* Ti4N3 (space group Cmmm): DFT (PBEsol) logarithmic average phonon frequency ω_log 35.8 meV, London magnetic penetration depth of the defect-free crystal 57 nm, clean-limit coherence length 512 nm, spread of SC gap Δ(k) over the FS 92 %, λ × mean-squared phonon energy 839 meV²
* Li2BC (space group R3m): r2SCAN meta-GGA mean atomic volume 10 Å³ per atom